Calculated properties

magnesium tantalum boride MgTa2B6 in #191 by DFT (r2SCAN) => average Bader volume of Mg 4.5 Å^3, average Bader volume of Ta 11.8 Å^3, average Bader volume of B 8.9 Å^3
calcium zirconium niobium nitride Ca4ZrNb3N8 in #166 by DFT (r2SCAN) => average Bader volume of Ca 11.3 Å^3, average Bader volume of Zr 10.8 Å^3, average Bader volume of Nb 10.9 Å^3, average Bader volume of N 13.6 Å^3
lanthanum scandium antimonide La3ScSb4 in #13 by r²SCAN+rVV10 => average Bader volume of La 24.0 Å^3, average Bader volume of Sc 13.5 Å^3, average Bader volume of Sb 43.5 Å^3
yttrium selenide Y2Se in #63 by r²SCAN+rVV10 => average Bader volume of Y 26.2 Å^3, average Bader volume of Se 30.5 Å^3
yttrium scandium selenide Y2ScSe4 in #74 by r²SCAN+rVV10 => average Bader volume of Y 15.1 Å^3, average Bader volume of Sc 11.4 Å^3, average Bader volume of Se 33.3 Å^3
AsBa6Sb3 in #14 by r²SCAN+rVV10 => average Bader volume of Ba 34.8 Å^3, average Bader volume of Sb 66.2 Å^3, average Bader volume of As 49.6 Å^3
intermetallic ScNbRuRh in #216 by DFT (r2SCAN) => average Bader volume of Sc 9.6 Å^3, average Bader volume of Nb 14.2 Å^3, average Bader volume of Ru 20.5 Å^3, average Bader volume of Rh 20.0 Å^3
intermetallic GdMgGa in #189 by DFT (r2SCAN) => average Bader volume of Gd 21.1 Å^3, average Bader volume of Mg 8.2 Å^3, average Bader volume of Ga 39.6 Å^3
thallium cerium chromium oxide TlCeCr2O8 in #12 by r²SCAN+U => average Bader volume of Tl 30.3 Å^3, average Bader volume of Ce 18.7 Å^3, average Bader volume of Cr 7.4 Å^3, average Bader volume of O 18.2 Å^3
RbHg2InF8 in P-1 by DFT (r2SCAN) => average Bader volume of Rb 24.4 Å^3, average Bader volume of Hg 20.7 Å^3, average Bader volume of In 11.4 Å^3, average Bader volume of F 15.3 Å^3
lanthanum aluminum titanium sulfide La3AlTiS7 in #173 by DFT (r2SCAN) => average Bader volume of La 21.0 Å^3, average Bader volume of Al 5.0 Å^3, average Bader volume of Ti 10.6 Å^3, average Bader volume of S 28.6 Å^3
Ca2CuO6Te in #14 by r²SCAN+U => average Bader volume of Ca 11.4 Å^3, average Bader volume of Cu 9.1 Å^3, average Bader volume of Te 8.4 Å^3, average Bader volume of O 12.9 Å^3
InGeO3 in C2/c by DFT (r2SCAN) => average Bader volume of In 17.5 Å^3, average Bader volume of Ge 7.8 Å^3, average Bader volume of O 14.6 Å^3
intermetallic Y4Rh2Pd in #122 by DFT (r2SCAN) => average Bader volume of Y 16.5 Å^3, average Bader volume of Rh 32.1 Å^3, average Bader volume of Pd 31.1 Å^3
intermetallic ZnGa5 in #123 by DFT (r2SCAN) => average Bader volume of Zn 15.1 Å^3, average Bader volume of Ga 17.6 Å^3
intermetallic TaPt8Ga2 in #12 by DFT (r2SCAN) => average Bader volume of Ta 11.6 Å^3, average Bader volume of Pt 17.1 Å^3, average Bader volume of Ga 10.2 Å^3